DFT results

Q: What does r2SCAN meta-GGA give for Cd substituting for Nb in Nb3Te4 (P63/m) (1 in 18)?
A: The lattice constant a is 10.82 Å, the unit-cell edge length c is 3.720 Å, the ⟨dNN⟩ (dopant site, 8-fold coordination) is 3.037 Å and the volume change per atom is 1.832 %.